* HfNi$_4$ScSi$_4$ (space group Cmmm): DFT (PBEsol) mean nearest-neighbour (NN) distance of hafnium for a coordination number of 16 2.957 Å